Simulation summary

With HSE06, we obtain for Cu incorporated on the Ni sublattice in AuNiTaTi (P4mm) (1 in 8) a DOS within ~0.4 eV of E_F of 0.365 states/eV per atom.